{"compound": "clean TiN (100) facet", "system": "reaction C6H5S* + H2 → PhSH + H* at a full inhibitor layer of benzenethiol (bound by PhSH → C6H5S* + ½ H2; 2.8 per nm²), simulation cell cross-section 1.78 nm²", "method": "RPBE//r2SCAN+rVV10", "remark": "r2SCAN+rVV10 missed its lab check on layers' densities and losses", "E_a from the adsorbed state [eV]": 0.85, "energy of the transition state with respect to the separated reactants [eV]": 0.93, "final-state energy with products adsorbed, relative to reactants at infinite separation [eV]": 0.88}